## ordered Cd0.5Zn0.5SnO3 (R3)
SevenNet-l3i5 (machine-learned potential) results
G_VRH: 37.22 GPa
Hill-averaged Young's modulus: 101.9 GPa
C11: 244.5 GPa
C12: 126.7 GPa
C13: 77.41 GPa
C33: 163.7 GPa

## O6 Pb1 Sn1 Ti2 (Fm-3m)
PET-OMat-S (machine-learned potential) results
G_VRH: 86.02 GPa
Hill-averaged Young's modulus: 220.6 GPa
C11: 276.7 GPa
C12: 114.9 GPa
C44: 89.62 GPa
Poisson's ratio νH in the Hill approximation: 0.282